First-principles data

gas-phase ion-pair formation e⁻ + ZnMe2(SMe2) → ZnMe(SMe2)⁺ + CH3⁻ + e⁻; CCSD(T)//ωB97X-D3(BJ) (remark: not checked against measurements); thermodynamic threshold energy at 0 K 8.13 eV
the gas-phase dissociative electron attachment e⁻ + Co(CO)(NO)(py) → Co(CO)(NO)⁻ + pyridine, py: pyridine; r2SCAN-D4//ωB97X-D3(BJ) (remark: not checked against measurements); thermodynamic threshold energy at 0 K -0.02 eV
gas-phase ion-pair formation e⁻ + CuCl(NMe3) → CuCl⁻ + NMe3⁺ + e⁻; CCSD(T)//ωB97X-D3(BJ) (remark: not checked against measurements); thermodynamic threshold energy at 0 K 8.69 eV
the gas-phase dissociative electron attachment e⁻ + CuCl(NH3) → Cu(NH3)⁻ (as loosely held pieces) + Cl; PBE0-D3(BJ)//ωB97X-D3(BJ) (remark: not checked against measurements); thermodynamic threshold energy at 0 K 4.06 eV
gas-phase ion-pair formation e⁻ + LaCl3(OMe2) → LaCl2(OMe2)⁺ + Cl⁻ + e⁻; CCSD(T)//ωB97X-D3(BJ) (remark: not checked against measurements); thermodynamic threshold energy at 0 K 7.06 eV
gas-phase dissociative electron attachment e⁻ + TaCl4(SMe) → TaCl3(SMe) + Cl⁻; CCSD(T)//ωB97X-D3(BJ) (remark: not checked against measurements); thermodynamic threshold energy at 0 K 0.11 eV
gas-phase dissociative electron attachment e⁻ + CoCp(thf) → Co(thf)⁻ (as loosely held pieces) + Cp, thf: tetrahydrofuran; ωB97M-V//ωB97X-D3(BJ) (remark: not checked against measurements); thermodynamic threshold energy at 0 K 2.86 eV
reaction La(OAc)3(g) + e⁻ → La(OAc)2⁻(g) + OAc(g); ωB97M-V//ωB97X-D3(BJ) (remark: not checked against measurements); thermodynamic threshold energy at 0 K 5.73 eV
the gas-phase dissociative ionization e⁻ + MgCl(NiPr2) → Mg(NiPr2)⁺ (rearranged) + Cl + 2 e⁻; r2SCAN-D4//ωB97X-D3(BJ) (remark: not checked against measurements); thermodynamic threshold energy at 0 K 11.37 eV
the gas-phase dissociative ionization e⁻ + Nb(O)HEt2 → NbHEt2 + O⁺ + 2 e⁻; B2GP-PLYP-D3(BJ)//ωB97X-D3(BJ) (remark: not checked against measurements); thermodynamic threshold energy at 0 K 21.65 eV
gas-phase ion-pair formation e⁻ + Si(NMe2) → Si⁻ + NMe2⁺ (rearranged) + e⁻; r2SCAN-D4//ωB97X-D3(BJ) (remark: not checked against measurements); thermodynamic threshold energy at 0 K 8.26 eV
gas-phase electron–SeH(NiPr2) collision process yielding the Se(NiPr2)⁺ fragment ion, a neutral H atom and 2 free electrons; ωB97M-V//ωB97X-D3(BJ) (remark: not checked against measurements); thermodynamic threshold energy at 0 K 9.95 eV
gas-phase dissociative electron attachment e⁻ + CrO2(OEt)2 → CrO(OEt)2 + O⁻; r2SCAN-D4//ωB97X-D3(BJ) (remark: not checked against measurements; the double hybrid and the other functionals disagree); thermodynamic threshold energy at 0 K 3.84 eV
gas-phase dissociative electron attachment e⁻ + PdF(hfac) → Pd(hfac) + F⁻, hfac: hexafluoroacetylacetonato; PBE0-D3(BJ)//ωB97X-D3(BJ) (remark: not checked against measurements); thermodynamic threshold energy at 0 K -0.09 eV